DFT results

| compound | system | theory | remark | result |
|---|---|---|---|---|
| substrate-free ultrathin film of anatase-type TiO$_{2}$ (parent space group I41/amd, (101) orientation, 4 cation layers) | 2×1 cell, with 4 H2O taken up on each face per 39 Å² cell | r2SCAN+rVV10 | not checked against measurements; some molecules are loosely bound and turn easily; sensitive to the arrangement of H; the k-mesh can miss a band edge | ionisation potential averaged over the two faces 7.62 eV; E$_{vac}$ − E$_{CBM}$ averaged over both faces 4.92 eV; calculated energy gap (counting any surface states) 2.70 eV |
| freestanding (010)-oriented HfO$_{2}$ thin film 6 cation layers thick, cut from the ferroelectric orthorhombic Pca2_1 phase | polar axis c, 2×1 cell, bare | one-shot HSE06 on r2SCAN+rVV10 orbitals and geometries | not checked against measurements; the k-mesh can miss a band edge | surface ionization potential on the side where the vacuum level lies higher 8.90 eV; IP (surface with the lower vacuum level) 8.87 eV; higher-vacuum-level-side electron affinity 3.35 eV; electron affinity χ at the face with the lower vacuum level 3.31 eV; calculated energy gap (counting any surface states) 5.56 eV |
| isolated ZnO(0001) slab of 2 cation planes built from the P6_3mc wurtzite phase | 2×2 cell, with 2 × (OH⁻ added on the positive face and H⁺ added on the negative face) per 36 Å² cell | r2SCAN+rVV10 | the same calculation in HSE06 missed its lab check; sensitive to the arrangement of H; the k-mesh can miss a band edge | ionization energy from the bulk VBM at the positive polar surface 4.25 eV; ionisation energy from the bulk band edge (polarisation's negative face) 5.24 eV |
| a free-standing (110) film of 5 cation layers cut from tetragonal (P42/nmc) Hf0.5Zr0.5O2 | indexed on a 3.6 × 3.6 × 5.2 Å cell, Hf and Zr in alternate planes, bare | HSE06 on r2SCAN+rVV10 geometries | not checked against measurements; the film left that phase as it relaxed, and what it became depends on the search; the k-mesh can miss a band edge | surface ionization potential on the side where the vacuum level lies higher 8.18 eV; IP (surface with the lower vacuum level) 8.09 eV; higher-vacuum-level-side electron affinity 3.03 eV; electron affinity χ at the face with the lower vacuum level 2.95 eV; calculated energy gap (counting any surface states) 5.15 eV |